Q: What does r2SCAN give for F_O in amorphous In-Ga-Zn-O (In:Ga:Zn = 2:1:1) (at an O site originally bonded to Ga at 1.83 Å, Ga at 1.84 Å, Zn at 2.03 Å) (remark: a learned potential made the glass; not checked against measurements; one site in one model; includes a lasting rearrangement of the glass)?
A: The (+1/-1) transition level below the conduction band is -1.00 eV.

Q: What does HSE06 give for N on O's site in amorphous In-Zn oxide (In:Zn = 1:2) (at an O site originally bonded to Zn at 1.95 Å, Zn at 2.03 Å, In at 2.12 Å, In at 2.51 Å) (remark: a learned potential made the glass; not checked against measurements, and a related check on crystals missed; a single hole may be bound too weakly; one site in one model)?
A: The (0/-1) acceptor level below the conduction band is 0.41 eV and the (0/-1) acceptor level above the valence band is 1.83 eV.

Q: What does HSE06 give for Ga_B–V_N complex in free-standing monolayer h-BN (remark: the conduction band edge is a weakly bound state; such values missed their lab check)?
A: The (+1/0) donor level below the conduction band is 3.89 eV and the (0/-1) acceptor level below the conduction band is 1.39 eV.

Task: estimate the HSE06 result for interstitial O in amorphous InGaZnO4 (cooled at 3 K/ps) (at a site where it rests at charge 0 as a peroxide ion, with O bonded to Ga at 1.89 Å, In at 2.19 Å, and O bonded to Zn at 1.96 Å, In at 2.25 Å, Ga at 2.33 Å) (remark: a learned potential made the glass; not checked against measurements, and a related check on crystals missed; a single hole may be bound too weakly; one site in one model).
Answer: (0/-1) acceptor level below the conduction band 0.81 eV, (-1/-2) double acceptor level below the conduction band 1.56 eV, (0/-1) acceptor level above the valence band 1.83 eV and (-1/-2) double acceptor level above the valence band 1.08 eV

Q: What does DD-PBE0 give for an O vacancy in amorphous In-Ga-Zn oxide (In:Ga:Zn = 2:1:3) (162-atom sample no. 2) (remark: a learned potential made the glass; not checked against measurements)?
A: The E_CBM − ε(+2/0), each charge state in its own ground-state site is -0.05 eV.

Q: What does DD-PBE0 give for N_O in amorphous In-Ga-Zn-O (In:Ga:Zn = 2:1:2) (at an O site originally bonded to Zn at 2.01 Å, In at 2.08 Å, In at 2.19 Å, In at 2.24 Å) (remark: a learned potential made the glass; not checked against measurements, and a related check on crystals missed; a single hole may be bound too weakly; one site in one model)?
A: The (+1/0) donor level below the conduction band is 0.63 eV, the (0/-1) acceptor level below the conduction band is 1.42 eV, the (+1/0) donor level above the valence band is 2.60 eV and the (0/-1) acceptor level above the valence band is 1.80 eV.

Q: What does HSE06 give for oxygen interstitial defect in a-In-Ga-O, In/Ga = 1/2 (mean over sites) (remark: a learned potential made the glass; not checked against measurements, and a related check on crystals missed; the RPA puts such levels lower in energy)?
A: The (0/-2) transition level below the conduction band is 1.25 eV.

Q: What does HSE06 give for substitutional N on the O site in amorphous In-Zn-O (In:Zn = 1:3) (at an O site originally bonded to Zn at 2.02 Å, In at 2.11 Å, In at 2.11 Å, In at 2.45 Å) (remark: a learned potential made the glass; not checked against measurements, and a related check on crystals missed; a single hole may be bound too weakly; one site in one model)?
A: The (+1/0) donor level below the conduction band is 0.62 eV, the (0/-1) acceptor level below the conduction band is 0.40 eV, the (+1/0) donor level above the valence band is 1.45 eV and the (0/-1) acceptor level above the valence band is 1.67 eV.

Q: What does HISS give for O interstitial in 1:2:1 (In:Ga:Zn) amorphous In-Ga-Zn oxide (at a site where it rests at charge 0 as a peroxide ion, with O bonded to Ga at 1.91 Å, Ga at 2.11 Å, and O bonded to Ga at 1.95 Å, Zn at 2.03 Å) (remark: a learned potential made the glass; not checked against measurements, and a related check on crystals missed; one site in one model; includes a lasting rearrangement of the glass)?
A: The (0/-2) transition level below the conduction band is 1.27 eV and the (0/-2) transition level above the valence band is 2.31 eV.

Q: What does DD-PBE0 give for interstitial O in amorphous In-Ga-Zn oxide (In:Ga:Zn = 5:1:6) (at a site where it rests at charge 0 as a peroxide ion, with O bonded to In at 2.17 Å, Zn at 2.21 Å, In at 2.55 Å, and O bonded to In at 2.13 Å, In at 2.38 Å, In at 2.41 Å) (remark: a learned potential made the glass; not checked against measurements, and a related check on crystals missed; a single hole may be bound too weakly; one site in one model)?
A: The (0/-1) acceptor level below the conduction band is 0.41 eV, the (-1/-2) double acceptor level below the conduction band is 1.24 eV, the (0/-1) acceptor level above the valence band is 2.41 eV and the (-1/-2) double acceptor level above the valence band is 1.58 eV.

Q: What does DD-PBE0 give for interstitial O in amorphous Ga-Zn oxide (Ga:Zn = 2:1) (at a site where it rests at charge 0 as a peroxide ion, with O bonded to Ga at 1.86 Å, Ga at 1.92 Å, and O bonded to Ga at 2.04 Å, Zn at 2.11 Å) (remark: a learned potential made the glass; not checked against measurements, and a related check on crystals missed; one site in one model)?
A: The (0/-2) transition level below the conduction band is 2.36 eV and the (0/-2) transition level above the valence band is 1.73 eV.

Q: What does DD-PBE0 give for O interstitial in 2:3:1 (In:Ga:Zn) amorphous In-Ga-Zn oxide (mean over sites) (remark: a learned potential made the glass; not checked against measurements, and a related check on crystals missed)?
A: The (0/-2) transition level below the conduction band is 1.54 eV and the (0/-2) transition level above the valence band is 2.15 eV.

Q: What does HSE06 give for substitutional N on the O site in amorphous In-Zn-O (In:Zn = 2:1) (at an O site originally bonded to In at 2.07 Å, In at 2.15 Å, In at 2.23 Å, In at 2.52 Å) (remark: a learned potential made the glass; not checked against measurements, and a related check on crystals missed; a single hole may be bound too weakly; one site in one model)?
A: The (+1/0) donor level below the conduction band is -0.09 eV, the (0/-1) acceptor level below the conduction band is 0.44 eV, the (+1/0) donor level above the valence band is 2.07 eV and the (0/-1) acceptor level above the valence band is 1.54 eV.

Task: estimate the HISS result for N_O in amorphous In-Ga-Zn-O (In:Ga:Zn = 1:4:1) (at an O site originally bonded to Ga at 1.88 Å, Ga at 1.89 Å, Ga at 2.00 Å) (remark: a learned potential made the glass; not checked against measurements, and a related check on crystals missed; one site in one model; may include the glass's own relaxation; includes a lasting rearrangement of the glass).
Answer: (+1/-1) transition level below the conduction band 1.91 eV and (+1/-1) transition level above the valence band 2.08 eV

Q: What does HISS give for oxygen interstitial defect in a-In-Zn-O, In/Zn = 1/1 (at a site where it rests at charge 0 as a peroxide ion, with O bonded to Zn at 2.01 Å, Zn at 2.09 Å, In at 2.22 Å, and O bonded to In at 2.15 Å, In at 2.46 Å) (remark: a learned potential made the glass; not checked against measurements, and a related check on crystals missed; one site in one model)?
A: The (0/-2) transition level below the conduction band is 1.21 eV and the (0/-2) transition level above the valence band is 1.67 eV.

Q: What does r2SCAN give for F_O in amorphous In-Ga-Zn-O (In:Ga:Zn = 5:1:3) (at an O site originally bonded to Ga at 1.79 Å, Zn at 1.88 Å, In at 2.10 Å) (remark: a learned potential made the glass; not checked against measurements; one site in one model; in a larger cell the conduction band may take its electrons; includes a lasting rearrangement of the glass)?
A: The (+1/-1) transition level below the conduction band is -1.28 eV.